Calculated properties

## Au2CaSnSe2Te2 in C2
DFT (PBEsol) results
average electron effective mass: 0.25 m_e

## Sr4YSc7O16 (strontium yttrium scandium oxide) in Pm
HSE06 hybrid DFT results
remark: doubtful: the cell isn't fully relaxed
average electron effective mass: 0.78 m_e

## TlIn3H4S4 in P1
DFT-LDA results
average electron effective mass: 0.28 m_e

## Na2KAt3 in P-3m1
r2SCAN+SOC results
average electron effective mass: 0.22 m_e